First-principles data

Formula & Symmetry & Functional & Remark & Result \\
\hline
tetragonal As1 Ba1 Bi1 Mn2 & I4mm, no. 107 & r2SCAN & not the ground state; doubtful: it relaxed to a cell whose proportions differ from the given one's by over 8% & theoretical energy band gap 0.0 eV \\
orthorhombic Ir1 Ti3 & Immm, no. 71 & AM05 & - & average DOS within approximately ±0.2 eV of the Fermi level 1.085 states/eV per atom; mean Fermi speed 2.674 10⁵ m/s \\